{"compound": "GeSi3C3Sn", "space_group": "R3m", "method": "TPSS", "DOS within ~0.2 eV of EF [states/eV per atom]": 0.136}
{"compound": "K3NaSe2O6", "space_group": "P-3", "method": "optB88-vdW", "electron effective mass [mₑ]": 1.36}
{"compound": "InScMn₂O₆", "space_group": "#164", "system": "without spin polarization", "method": "DFT (PBEsol)", "lattice constant a [Å]": 3.190, "c [Å]": 12.15, "density ρ [g/cm3]": 5.667, "mean distance to the closest neighbouring atom [Å]": 1.950}
{"compound": "NiCu", "space_group": "#187", "method": "PET-OMat-S (machine-learned potential)", "V/N [A^3/atom]": 11.2}
{"compound": "Ba₃MnO₄F", "space_group": "#15", "method": "PBE+U", "lattice constant a [Å]": 13.99, "unit-cell parameter b [Å]": 7.396, "c [Å]": 7.206, "conventional-cell β [°]": 120.4}
{"compound": "IrMn", "space_group": "#123", "system": "biaxial ε∥ = -1.2%, (001) plane", "method": "SCAN", "net magnetic moment μ [μ_B/atom]": 0.00}
{"compound": "NbZr₃O₈", "space_group": "#166", "method": "DFT (PBE)", "remark": "doubtful: it includes the strain energy of another functional's geometry", "formation enthalpy [eV per atom]": -3.10}
{"compound": "CdSnO₂", "space_group": "#99", "method": "rev-vdW-DF2", "hole eff. mass (directional harmonic avg.) [mₑ]": 0.726}